DFT results

crystal, space group, system, theory, first optically allowed excitonic transition energy (using the HSE06 bandgap) [eV]
cubic Na6O2Se, Fm-3m, gap: HSE06, "the Bethe-Salpeter equation (on r²SCAN's bands, from HSE06's gap)", 1.53
w-aluminum nitride, -, gap: HSE06, "the Bethe-Salpeter equation (on r²SCAN's bands, from HSE06's gap)", 5.38
cubic K2LiInF6, Fm-3m, gap: HSE06, "the Bethe-Salpeter equation (on r²SCAN's bands, from HSE06's gap)", 6.15
Tl3BaBr5, P212121, gap: HSE06, "the Bethe-Salpeter equation (on r²SCAN's bands, from HSE06's gap)", 3.70